Computed values

Q: What does optB86b-vdW on r2SCAN geometries give for W impurity in hafnium nitride (#225) (chemical potentials bounded by the elemental phases or spontaneous vacancy formation, competing compounds not considered) (remark: the same calculation in r2SCAN missed its lab check)?
A: The equilibrium activation energy Q for diffusion via Hf vacancies in the Hf-rich limit, measured from its lowest-energy site is 5.80 eV and the equilibrium activation energy Q for diffusion via Hf vacancies in the N-rich limit, measured from its lowest-energy site is 4.14 eV.